DFT results

When Mg6AgAl (I4/mmm) is calculated with MACE-MPA-0 (machine-learned potential), the lowest optical phonon at the zone centre (negative if imaginary) is 69.26 cm⁻¹.
We ran HSE06 hybrid DFT on the (110) GeTe2 surface (I-42d) (8.3 Å film) and found that its electron affinity is 4.03 eV.
When HfWN (P3m1) is calculated with DFT (PBEsol), the elastic Debye temperature is 413.4 K.
When a v_{O} (q = 0) center (next to 1 Si and 2 Ti) in ZrTi2SiO8 (Cmmm) (48-atom cell) is calculated with DFT (PBEsol), the net spin moment of the cell is 0.000 μB and the largest spin moment on one atom is 0.325 μB.
When a S_{N} center (next to 6 Mo) in TiMo3N4 (P6_3/mmc) (1 in 16) is calculated with rVV10, the density of states within about 0.4 eV of the Fermi level is 0.509 states/eV per atom.
When a Ti_{Zr} center in Zr2PdAl3 (R-3m) (1 in 8) is calculated with optPBE-vdW, the substitution energy is 0.48 eV.
When the (110) surface of La2PAs (P4/mmm) (9.1 Å film) is calculated with PET-OMat-S (machine-learned potential), the surface energy is 0.57 J/m².
We ran r2SCAN+SOC on a Mg_{In} center in Ti4InSnC2 (P-6m2) (1 in 4) (remark: doubtful: it includes the strain energy of another functional's geometry) and found that its substitution energy is 0.73 eV.